Task: estimate the HSE06 result for monoclinic Al$_4$AsGaP$_2$Sb$_2$ (C2).
Answer: ρ$_{calc}$ 3.831 g/cm^3, average nearest-neighbor distance ⟨d$_{NN}$⟩ 2.465 angstrom, unit-cell edge length a 5.779 angstrom, cell length b 28.97 angstrom, unit-cell parameter c 5.780 angstrom and ∠(a, c) of the conventional cell 90.02 °

Task: estimate the r2SCAN result for tetragonal Al$_2$CoPt (P4/mmm).
Answer: ρ$_{calc}$ 9.908 g/cm^3, average nearest-neighbor distance ⟨d$_{NN}$⟩ 2.577 angstrom, mean nearest-neighbour (NN) distance of cobalt for a coordination number of 8 2.577 angstrom and mean nearest-neighbour (NN) distance of platinum for a coordination number of 8 2.577 angstrom

Task: estimate the HSE06 result for cubic BGa$_3$N$_4$ (P$\bar{4}$3m).
Answer: ρ$_{calc}$ 5.871 g/cm^3, average nearest-neighbor distance ⟨d$_{NN}$⟩ 1.748 angstrom, unit-cell edge length a 4.274 angstrom, mean nearest-neighbour (NN) distance of gallium for a coordination number of 4 1.932 angstrom and mean nearest-neighbour (NN) distance of boron for a coordination number of 4 1.638 angstrom

Task: estimate the HSE06 result for monoclinic Pb$_2$Se$_2$SnTe (Cm).
Answer: ρ$_{calc}$ 7.359 g/cm^3, average nearest-neighbor distance ⟨d$_{NN}$⟩ 2.940 angstrom, unit-cell edge length a 23.05 angstrom, cell length b 4.402 angstrom, unit-cell parameter c 7.735 angstrom and ∠(a, c) of the conventional cell 109.7 °

Task: estimate the PBEsol result for tetragonal GaLiS$_2$ (I$\bar{4}$2d).
Answer: ρ$_{calc}$ 2.909 g/cm^3 and unit-cell edge length a 5.591 angstrom
Experimentally, GaLiS2 (Pna21) has a density of 2.94 g/cm³ (calculated X-ray density).

Task: estimate the r2SCAN result for tetragonal Ca$_2$LaPt$_2$ (I4/mmm).
Answer: ρ$_{calc}$ 7.901 g/cm^3, average nearest-neighbor distance ⟨d$_{NN}$⟩ 2.924 angstrom and mean nearest-neighbour (NN) distance of calcium for a coordination number of 8 3.034 angstrom

Q: What does PBEsol give for MnCoPtNi6 (Cm)?
A: The ρ$_{calc}$ is 10.91 g/cm^3, the average nearest-neighbor distance ⟨d$_{NN}$⟩ is 2.445 angstrom, the unit-cell edge length a is 7.960 angstrom, the cell length b is 3.538 angstrom, the unit-cell parameter c is 7.541 angstrom and the ∠(a, c) of the conventional cell is 108.6 °.

Q: What does r2SCAN give for monoclinic BeCd$_3$HgSTe$_4$ (Pm)?
A: The ρ$_{calc}$ is 5.896 g/cm^3, the average nearest-neighbor distance ⟨d$_{NN}$⟩ is 2.635 angstrom, the unit-cell edge length a is 7.631 angstrom, the cell length b is 4.419 angstrom, the unit-cell parameter c is 18.37 angstrom and the ∠(a, c) of the conventional cell is 97.89 °.